{"compound": "tetragonal BaZrO3 (barium zirconate)", "space_group": "No. 140", "system": "(100)-oriented surface, O termination above BaZrO, from the bulk band edges", "method": "HSE06", "CBM depth below vacuum [eV]": 2.3}
{"compound": "monoclinic Sr7Mn4O12 (strontium manganese oxide)", "space_group": "No. 14", "system": "(010)-oriented surface, O termination above O, SrMn and O, from the bulk band edges", "method": "r2SCAN+U", "CBM depth below vacuum [eV]": 1.8}
{"compound": "orthorhombic Na2Mg2NiH6 (sodium magnesium nickel hydride)", "space_group": "No. 62", "system": "(101)-oriented surface, Na termination above 2 H (out of NaH2), Na, Na (out of NaH2) and NaH3, from the bulk band edges", "method": "HSE06", "CBM depth below vacuum [eV]": 0.5}
{"compound": "Na2Li2B2O5", "space_group": "Cmcm", "system": "(110) surface, ending in half a plane of Na over Na, from the bulk band edges", "method": "r2SCAN", "CBM depth below vacuum [eV]": -0.5}